crystal & symmetry & theory & computed band gap [eV] \\
\hline
triclinic Nb$_{4}$N$_{4}$S$_{3}$O & P1 & hybrid DFT (HSE06) & 0.00 \\
orthorhombic Ga$_{2}$In$_{2}$As$_{3}$Sb & Fmm2 & HISS & 0.82 \\